First-principles data

Compound & Space group & System & Theory & Remark & Formation enthalpy [eV] \\
\hline
GeSi$_2$N$_4$ & P2$_1$/m & neutral point defect V$_{\mathrm{N}}$ (site 2 of 4), 28-atom supercell, elemental reference states & SevenNet-0 (machine-learned potential) & - & 4.12 \\
ordered Cd$_{0.5}$Zn$_{0.5}$Se & P3m1 & neutral point defect Zn$_{\mathrm{i}}$, 32-atom supercell, elemental reference states & PET-OMat-S (machine-learned potential) & - & 1.71 \\
Ge$_3$Si$_2$C & P3m1 & neutral point defect Si$_{\mathrm{C}}$, 24-atom supercell, elemental reference states & DFT (LDA) & doubtful: it includes the strain energy of another functional's geometry & -2.81 \\
ordered Hf$_{0.75}$Zr$_{0.25}$O$_2$ & Amm2 & neutral point defect V$_{\mathrm{Hf}}$ (site 1 of 2), 24-atom supercell, elemental reference states & LAK & doubtful: it includes the strain energy of another functional's geometry & 18.96 \\
ordered W$_{0.5}$Mo$_{0.5}$N & P$\bar{6}$m2 & neutral point defect W$_{\mathrm{Mo}}$, 36-atom supercell, elemental reference states & MACE-MPA-0 (machine-learned potential) & - & 0.31 \\
NbTi$_2$HfN$_4$ & Pmm2 & neutral point defect V$_{\mathrm{Ti}}$ (site 2 of 2), 32-atom supercell, elemental reference states & DFT-PBEsol & doubtful: it includes the strain energy of another functional's geometry & 3.16 \\
Nb$_2$TaC$_3$ & P2/m & neutral point defect H$_{\mathrm{i}}$, 24-atom supercell, elemental reference states & DFT-r2SCAN & - & 1.84 \\
zinc-blende gallium antimonide & - & neutral point defect V$_{\mathrm{Sb}}$, 32-atom supercell, Ga-rich conditions & PET-MAD-S 1.6+D3(BJ) (machine-learned potential) & - & 3.18 \\